Calculations on La5Rh2Ga in I4/mcm with r²SCAN yield a saturation magnetisation μ_0M_s of 0.064 T and a spin polarisation at the Fermi level of -14 %.

Calculations on Ni9GaAl2 in P4/mmm with r²SCAN yield a saturation magnetisation μ_0M_s of 0.24 T and a spin polarisation at the Fermi level of -60 %.

With r²SCAN+rVV10, we obtain for Sr6ZnBi2 in P-62m a saturation magnetisation μ_0M_s of 0.018 T and a spin polarisation at the Fermi level of 76 %.

With r²SCAN+U+rVV10, we obtain for RbWBr6 in C2/c a saturation magnetisation μ_0M_s of 0.047 T.

Calculations on VSb3(PO4)6 in R3 with r²SCAN+U yield a saturation magnetisation μ_0M_s of 0.052 T.

With r²SCAN+U, we obtain for FrFePO4·6H2O in Imm2 a saturation magnetisation μ_0M_s of 0.18 T.

Calculations on FeZn2 in I41/amd with r²SCAN yield a saturation magnetisation μ_0M_s of 0.78 T and a spin polarisation at the Fermi level of -32 %.

Calculations on Y4MgPt in F-43m with r²SCAN yield a saturation magnetisation μ_0M_s of 0.034 T and a spin polarisation at the Fermi level of -14 %.

With r²SCAN, we obtain for TaNi9In2 in P4/mmm a saturation magnetisation μ_0M_s of 0.056 T and a spin polarisation at the Fermi level of -73 %.

Calculations on Ag2Zn2F7 in P-1 with r²SCAN yield a saturation magnetisation μ_0M_s of 0.075 T.

With r²SCAN+rVV10, we obtain for KEuZnS3 in Cmcm a saturation magnetisation μ_0M_s of 0.47 T and a spin polarisation at the Fermi level of 100 %.

Calculations on Pd4Pt3Cu in C2/m with r²SCAN yield a saturation magnetisation μ_0M_s of 0.21 T and a spin polarisation at the Fermi level of -33 %.

With r²SCAN, we obtain for Fe3Ni3Rh2 in Pmmm a saturation magnetisation μ_0M_s of 1.57 T and a spin polarisation at the Fermi level of -52 %.

Calculations on MoNi14Ga in P4/mmm with r²SCAN yield a saturation magnetisation μ_0M_s of 0.42 T and a spin polarisation at the Fermi level of -70 %.

With r²SCAN, we obtain for Fe3Ni6Ir in P21/m a saturation magnetisation μ_0M_s of 1.44 T and a spin polarisation at the Fermi level of -50 %.

Calculations on ZrNb3(PO4)6 in R3 with r²SCAN yield a saturation magnetisation μ_0M_s of 0.023 T.

With r²SCAN, we obtain for Y12Cu5Sn in Immm a saturation magnetisation μ_0M_s of 0.019 T and a spin polarisation at the Fermi level of 4 %.

Calculations on AlCr2Se4 in Fd-3m with r²SCAN yield a saturation magnetisation μ_0M_s of 0.54 T and a spin polarisation at the Fermi level of 92 %.

With r²SCAN, we obtain for Rb3EuSb2O6 in P-3m1 a saturation magnetisation μ_0M_s of 0.28 T.

With r²SCAN, we obtain for Na4CeNp3N8 in R-3m a saturation magnetisation μ_0M_s of 0.24 T and a spin polarisation at the Fermi level of 100 %.

With r²SCAN, we obtain for V4Mo3Cr in P4/mmm a saturation magnetisation μ_0M_s of 0.036 T and a spin polarisation at the Fermi level of -13 %.

With r²SCAN, we obtain for RaCe2EuO6 in Pmc21 a saturation magnetisation μ_0M_s of 0.49 T and a spin polarisation at the Fermi level of 100 %.

With r²SCAN, we obtain for La6RuIn2 in P-62m a saturation magnetisation μ_0M_s of 0.058 T and a spin polarisation at the Fermi level of 13 %.

Calculations on BaSrAuAl in R3m with r²SCAN+rVV10 yield a saturation magnetisation μ_0M_s of 0.044 T and a spin polarisation at the Fermi level of 35 %.

With r²SCAN, we obtain for Yb2GaPO6 in I4/m a saturation magnetisation μ_0M_s of 0.031 T and a spin polarisation at the Fermi level of -93 %.

Calculations on TlPuCl5 in C2/c with r²SCAN+rVV10 yield a saturation magnetisation μ_0M_s of 0.23 T.

With r²SCAN+U, we obtain for Cs2KMo3F12 in R-3m a saturation magnetisation μ_0M_s of 0.10 T.

Calculations on V2SeS3 in C2/m with r²SCAN+rVV10 yield a saturation magnetisation μ_0M_s of 0.21 T and a spin polarisation at the Fermi level of 64 %.

Calculations on Zr6CN2 in P-31m with r²SCAN yield a saturation magnetisation μ_0M_s of 0.16 T and a spin polarisation at the Fermi level of 8 %.

Calculations on LaAmN2 in R-3m with r²SCAN yield a saturation magnetisation μ_0M_s of 1.03 T and a spin polarisation at the Fermi level of 89 %.

With r²SCAN, we obtain for Ti2Co4GaGe in R-3m a saturation magnetisation μ_0M_s of 0.36 T and a spin polarisation at the Fermi level of 100 %.

With r²SCAN+U, we obtain for Tl2Mn(SeO4)2·6H2O in P21/c a saturation magnetisation μ_0M_s of 0.16 T.